Calculated properties

| crystal | symmetry | case | method | remark | result |
|---|---|---|---|---|---|
| RbRuO3 | P21/c, No. 14 | - | PBEsol | not the ground state | formation energy per atom -1.24 eV per atom |
| L12 Fe3Ga | - | -1.5% uniaxial strain along [111] | WC | - | total magnetic moment per atom 1.74 μ_B/atom |